| Formula | System | Theory | Remark | Result |
|---|---|---|---|---|
| gaseous GeEt3Cl⁻ | doublet, anion of: chlorotriethylgermane | ωB97X-D3(BJ) | the ion is at best metastable | highest Hirshfeld spin population on one ethyl ligand 0.17; Hirshfeld spin population on the Cl atom 0.16 |
| gaseous ZnEt2(NH3)⁺ | doublet, cation of: amminediethylzinc | ωB97X-D3(BJ) | - | highest Hirshfeld spin population on one ethyl ligand 0.73; ammine ligand spin population (Hirshfeld) 0.01 |